Simulation summary

With rigid-ion Morse (force field), we obtain for O6Si2Ti (C2) (-3% (001) biaxial strain, out-of-plane dimension fixed) a strain energy per atom of 5.851 meV atom⁻¹ and an avg. in-plane stress (+ = tension) of -2.318 GPa.
With PET-OMat-S (machine-learned potential), we obtain for Pb5Se6Sn (P2/m) (+1.6% (010) biaxial strain, out-of-plane dimension fixed) a strain energy per atom of 4.650 meV atom⁻¹ and an avg. in-plane stress (+ = tension) of 1.527 GPa.
With rigid-ion Morse (force field), we obtain for α-AlLiO2 (R-3m) (-1.5% strain along the [0001] axis, no transverse cell relaxation) a strain energy per atom of 1.578 meV atom⁻¹ and a tension-positive uniaxial stress of -4.309 GPa.
Calculations on AsBrGa2 (R3m) (+0.5% equibiaxial strain in (0001)) with DFT (LDA) yield a strain energy per atom of 0.342 meV atom⁻¹ and an avg. in-plane stress (+ = tension) of 0.407 GPa.
With PET-OMat-S (machine-learned potential), we obtain for CoCu2Ni (Pmm2) (+1% [001] uniaxial strain) a strain energy per atom of 0.714 meV atom⁻¹ and a tension-positive uniaxial stress of 2.010 GPa.
Calculations on MoN3W2 (Amm2) (+3% (010) biaxial strain, out-of-plane dimension fixed) with DFT-PBE (remark: doubtful) yield a strain energy per atom of 47.18 meV atom⁻¹.
With DFT-PBEsol, we obtain for Ba2ZnN2 (I4/mmm) (-3% biaxial strain in the (100) plane) a strain energy per atom of 15.83 meV atom⁻¹ and an avg. in-plane stress (+ = tension) of -3.844 GPa.
Calculations on Co3RuSi4 (R3) (+0.5% [1-100] uniaxial strain) with SevenNet-0 (machine-learned potential) yield a strain energy per atom of 0.173 meV atom⁻¹ and a tension-positive uniaxial stress of 0.958 GPa.
With DFT-PBE, we obtain for GeO4Si (P6_3) (-2% equibiaxial strain in (0001)) a strain energy per atom of 3.650 meV atom⁻¹ and an avg. in-plane stress (+ = tension) of -1.491 GPa.
Calculations on N2NbTa (P-6) (-2.4% (0001) biaxial strain, out-of-plane dimension fixed) with DFT-PBE (remark: doubtful) yield a strain energy per atom of 31.49 meV atom⁻¹.
With SevenNet-l3i5 (machine-learned potential), we obtain for O6Pb2SnTi (Pmm2) (+3.6% [010]/[001] shear strain) a strain energy per atom of 2.455 meV atom⁻¹ and a shear stress τ of 1.736 GPa.
Calculations on CoFeNiPt (Pmmm) (+1.8% [001]/[010] shear strain) with PET-OMat-S (machine-learned potential) yield a strain energy per atom of 1.599 meV atom⁻¹ and a shear stress τ of 2.306 GPa.
With DFT-r2SCAN, we obtain for VWSi4 (C2/m) (+3% uniaxial strain along [010], other dimensions held) (remark: doubtful) a strain energy per atom of 11.85 meV atom⁻¹.
With PET-MAD-S 1.6 (machine-learned potential), we obtain for GeO4Sn (P2_1/c) (-0.5% equibiaxial strain in (001)) a strain energy per atom of 0.613 meV atom⁻¹ and an avg. in-plane stress (+ = tension) of -1.863 GPa.
Calculations on Pb4S3SnTe2 (I4mm) (+3% (001) biaxial strain, out-of-plane dimension fixed) with DFT (LDA) yield a strain energy per atom of 20.07 meV atom⁻¹ and an avg. in-plane stress (+ = tension) of 3.621 GPa.
Calculations on Ga2Se3TeTl2 (P3m1) (+2.4% strain along the [11-20] axis, no transverse cell relaxation) with PET-MAD-S 1.6+D3(BJ) (machine-learned potential) yield a strain energy per atom of 3.175 meV atom⁻¹ and a tension-positive uniaxial stress of 1.446 GPa.